Q: What does PET-MAD-S 1.6 (machine-learned potential) give for SrLaIr (space group P3m1)?
A: The elastic constant C44 is 7.92 GPa, the Poisson's ratio (Hill average) is 0.327, the longitudinal speed of sound in a polycrystal is 2.561 km/s, the transverse speed of sound in a polycrystal is 1.298 km/s and the elastic Debye temperature is 130.9 K.

Task: estimate the PBEsol+D3 result for CuK4CsO2Se (space group P4/mmm) (under uniaxial strain of +0.75% in the [001] direction).
Answer: theoretical smallest direct gap 1.218 eV

Q: What does HSE06 give for RuVF6 (space group R-3) (remark: doubtful)?
A: The theoretical band gap is 1.98 eV.

Q: What does rMS-RPBEl give for Al3Cu2RhZr3 (space group P-62m)?
A: The formation energy is -0.63 eV/atom.